First-principles data

## O interstitial near the amorphous HfO2/amorphous InGa3Zn2O8 interface, depth 2.5 Å in a-HfO2 from interface 1, q = +2: 2 Hf and 1 O neighbours, q = -2: 3 Hf and 1 Zn neighbours
HSE06 results
remark: one site in one model; shallow levels aren't counted; includes a wider rearrangement of the stack; the defect moves or rebonds away from this site; its depth differs with its charge
stable charge with the Fermi level at the VBM of amorphous InGa3Zn2O8: 2 e
stable charge with the Fermi level at the CBM of amorphous InGa3Zn2O8: -2 e